Calculated properties

Within HSE, Cl on Te's site next to P on Te's site in ZnTe [F-43m] (remark: the host may rearrange around Cl_Te–P_Te(-2)) is found to have a net spin moment (charge -2) of 0 μB.